Calculated properties

DFT-PBEsol run on CsK2AsO4 [I-42m], (100) slab, d_slab = 12.7 Å finished: surface energy = 0.31 J/m²
DFT-PBEsol run on rhodium tungsten oxide (Rh2WO6) [P4_2/mnm], (001) slab, d_slab = 4.5 Å finished: surface energy = 2.06 J/m²
DFT-PBEsol run on copper germanide [I4/mmm], (100) slab, d_slab = 7.3 Å finished: surface energy = 1.42 J/m²
HSE12s run on manganese palladium phosphide (MnPdP) [P4/nmm], (100) slab, d_slab = 9.1 Å (remark: doubtful: it includes the strain energy of another functional's geometry) finished: surface energy = -0.21 J/m²
HISS run on MgBe2N2 [P-3m1], (10-11) surface, 9.1 Å film (remark: doubtful: it includes the strain energy of another functional's geometry) finished: surface energy = 1.24 J/m²
BLYP run on cadmium telluride [P4_2/mnm], (101) slab, d_slab = 11.9 Å (remark: doubtful: it includes the strain energy of another functional's geometry) finished: surface energy = 0.13 J/m²
PET-OMAD-S (machine-learned potential) run on intermetallic HfTaNb [P3m1], (11-20) slab, d_slab = 9.4 Å finished: surface energy = 1.97 J/m²
DFT-PBEsol run on intermetallic RhCo [I4_1/amd], (110) slab, d_slab = 9.0 Å finished: surface energy = 2.77 J/m²